Simulation summary

transition-state theory on rev-vdW-DF2//r2SCAN+rVV10 run on low-cristobalite SiO2(101) with 4.9 single silanol groups per square nanometre, reaction O-Mn(iPr-amd)* + H2O → O-Mn(OH)* + HiPr-amd (co-reactant's ligand exchange; following O-H* + Mn(iPr-amd)2 → O-Mn(iPr-amd)* + HiPr-amd; the grafted Mn is bonded to one O and one OH of the surface; iPr-amd = N,N'-diisopropylacetamidinato), 1.63 nm² cell (remark: r2SCAN+rVV10 missed its lab check on barriers; a higher saddle may lie on the way; a lower path may exist; the products lie above the transition state; the saddle may be that of another motion) finished: log10(rate/s⁻¹) per free site from the gas at 1 Torr, 100 °C = 3.7, log10(rate/s⁻¹) per free site from the gas at 1 Torr, 200 °C = 3.6, log10(rate/s⁻¹) per free site from the gas at 1 Torr, 300 °C = 3.6, log10(rate/s⁻¹) per free site from the gas at 1 Torr, 400 °C = 3.6, log10 of the rate coefficient in s⁻¹ for crossing the barrier out of the adsorbed state at 100 °C = 5.5, log10 of the rate coefficient in s⁻¹ for crossing the barrier out of the adsorbed state at 200 °C = 7.4
transition-state theory on rev-vdW-DF2//r2SCAN+rVV10 run on H-terminated Ge(001)-(2×1), reaction SnCl2(g) + H* → SnHCl2* (insertion in a surface bond) at a surface Ge atom, 2.56 nm² cell (remark: not checked against measurements; a lower path may exist) finished: log10(rate/s⁻¹) per free site from the gas at 1 Torr, 300 °C = -5.3, log10(rate/s⁻¹) per free site from the gas at 1 Torr, 400 °C = -4.3, log10(rate/s⁻¹) per free site from the gas at 1 Torr, 500 °C = -3.5, log10 of the rate coefficient in s⁻¹ for crossing the barrier out of the adsorbed state at 300 °C = 1.1, log10 of the rate coefficient in s⁻¹ for crossing the barrier out of the adsorbed state at 400 °C = 2.8, log10 of the rate coefficient in s⁻¹ for crossing the barrier out of the adsorbed state at 500 °C = 4.2
transition-state theory on RPBE//r2SCAN+rVV10 run on amorphous Si3N4 with surface concentrations [F] = 4.3 nm⁻² and [NH] = 4.3 nm⁻², etch step (*N)2(*NH)SiF + H2O(g) → (*N)2SiF(OH)···*NH2 (H2O adding across the Si-N back bond (to *NH)), at the Si that starts bonded to F at 1.59, N at 1.69, N at 1.80 and N at 1.84 Å, 1.16 nm² cell (remark: r2SCAN+rVV10 missed its lab check on barriers; its edge-sharing tetrahedra may be unusually reactive; one patch of a glass that a learned potential made; one site of one small amorphous model; the surface is metastable, as it has a lower form) finished: log10(r/s⁻¹) for barrier crossing per vacant site from the gas at 1 Torr and 25 °C = -29.1, log10(r/s⁻¹) for barrier crossing per vacant site from the gas at 1 Torr and 250 °C = -15.9, log10(r/s⁻¹) for barrier crossing per vacant site from the gas at 1 Torr and 600 °C = -8.8, common logarithm of the rate coefficient in s⁻¹ for crossing the barrier from the adsorbed state at 25 °C = -20.8
transition-state theory on rev-vdW-DF2//r2SCAN+rVV10 run on fluorinated anatase TiO2(101) with 5.2 terminal and 5.2 bridging F per nm², etch step *TiF2 + HF(g) → *TiF2-F + H (on 1 O) (HF splitting its H-F bond), 1.16 nm² cell (remark: not checked against measurements) finished: log10(r/s⁻¹) for barrier crossing per vacant site from the gas at 1 Torr and 25 °C = -12.8, log10(r/s⁻¹) for barrier crossing per vacant site from the gas at 1 Torr and 250 °C = -6.4, log10(r/s⁻¹) for barrier crossing per vacant site from the gas at 1 Torr and 600 °C = -3.0, common logarithm of the rate coefficient in s⁻¹ for crossing the barrier from the adsorbed state at 25 °C = -6.0
transition-state theory on RPBE//r2SCAN+rVV10 run on a-HfO2 surface, no adsorbates, ligand transfer O* + CF4 → O-CF3* + F*, which hands F to a top Hf atom (originally bonded to 5 O), 1.19 nm² cell (remark: not checked against measurements; a lower path may exist; one patch of a glass that a learned potential made) finished: log10(rate/s⁻¹) per free site, from the gas at 1 Torr and 150 °C = -21.1, log10(rate/s⁻¹) per free site, from the gas at 1 Torr and 250 °C = -16.6, log10(rate/s⁻¹) per free site, from the gas at 1 Torr and 350 °C = -13.6
transition-state theory on HSE06-D3(BJ)//r2SCAN+rVV10 run on Si(100)-2×1 slab with the dangling bond of every dimer atom saturated by one H, reaction Si-H* + BCl3 → Si-Cl* + BHCl2 (ligand's swap with surface hydrogen), 1.18 nm² cell (remark: not checked against measurements) finished: log10(r/s⁻¹) per free site from the gas at 1 Torr and 100 °C = -2.7, log10(r/s⁻¹) per free site from the gas at 1 Torr and 200 °C = -1.8, log10(r/s⁻¹) per free site from the gas at 1 Torr and 300 °C = -1.2, log10(r/s⁻¹) per free site from the gas at 1 Torr and 400 °C = -0.8, common logarithm of the rate coefficient in s⁻¹ for reaction from the adsorbed state at T = 100 °C = 3.6, common logarithm of the rate coefficient in s⁻¹ for reaction from the adsorbed state at T = 200 °C = 5.3
transition-state theory on ωB97M-V//r2SCAN+rVV10 with a CCSD(T) cluster correction run on diamond(100)-(2×1) with H on both atoms of every dimer, one each, etch step (*C)2CH2 + H(g) → (*C)CH3 + *C• (H• breaking the C-C back bond; once the site has reacted with 1 H2), 1.01 nm² cell (remark: this method missed its lab check on barriers; semilocal DFT tends to lower or remove radicals' barriers) finished: log10(rate/s⁻¹) per free site, from the gas at 1 Torr and 25 °C = -23.5, log10(rate/s⁻¹) per free site, from the gas at 1 Torr and 250 °C = -11.3, log10(rate/s⁻¹) per free site, from the gas at 1 Torr and 600 °C = -4.8
transition-state theory on RPBE//r2SCAN+rVV10 run on H-terminated Si0.5Ge0.5(100)-(2×1) with one H per dimer atom, etch step (*Ge)(*Si)Ge(OH)2 + H2O(g) → (*Si)Ge(OH)3 + *GeH (H2O breaking the Ge-Ge back bond; once the site has reacted with 1 H2O), at the Ge that starts bonded to O at 1.79, O at 1.80, Si at 2.40 and Ge at 2.44 Å, whose 2.44 Å bond breaks, 1.22 nm² cell (remark: r2SCAN+rVV10 missed its lab check on barriers; one random arrangement of the alloy) finished: log10(r/s⁻¹) for barrier crossing per vacant site from the gas at 1 Torr and 25 °C = -22.7, log10(r/s⁻¹) for barrier crossing per vacant site from the gas at 1 Torr and 250 °C = -12.0, log10(r/s⁻¹) for barrier crossing per vacant site from the gas at 1 Torr and 600 °C = -6.2, common logarithm of the rate coefficient in s⁻¹ for crossing the barrier from the adsorbed state at 25 °C = -14.4